DFT results

r²SCAN+D3(BJ)-ATM gives rhombohedral LaPdZn₂ intermetallic in No. 160 a formation energy from the elements of -0.5 eV/atom.
DFT-PBEsol predicts that Mg3N2 in P63/mmc has a formation energy from the elements of -0.7 eV/atom. When Mg3N2 (Ia-3) is measured, the formation enthalpy is -0.956 eV/atom (298 K).
OFR2 predicts that tetragonal MnFe₂Co intermetallic in No. 139 (remark: doubtful: it includes the strain energy of another functional's geometry) has a formation energy from the elements of 0.1 eV/atom.
DFT-PBEsol predicts that SrCu2Se2 in P-3m1 has a formation energy from the elements of -0.8 eV/atom.